LDA+SOC predicts that a sheet of BiSbTe2Se (R3m) (2 layers) (remark: doubtful: it includes the strain energy of another functional's geometry) has a cleaving energy of 0.38 J/m2.
PBE+D3(BJ) gives a sheet of Janus PtSSe (P3m1) (2 layers) a cleaving energy of 0.72 J/m2.
r²SCAN+D3(BJ) gives a sheet of HfZrSe4 (P2/c) (1 layer) a cleaving energy of 0.34 J/m2.
DFT-LDA predicts that a 2D form of 3R-S2Ta (1 monolayer) has a cleaving energy of 0.25 J/m2.
PBE+D3(BJ) gives a sheet of InTe (P-6m2) (3 layers) a cleaving energy of 0.31 J/m2.
MACE-MPA-0+D3(BJ) (machine-learned potential) gives a 2D form of MoSeTe (No. 160) (1 monolayer) a cleaving energy of 0.57 J/m2.
PBE+D3(BJ) predicts that a 2D form of As2Se3 (No. 14) (1 monolayer) has a cleaving energy of 0.43 J/m2.
PBE+D3(BJ) gives a 2D form of 3R-MoS2 (No. 160) (2-layer) a cleaving energy of 0.55 J/m2.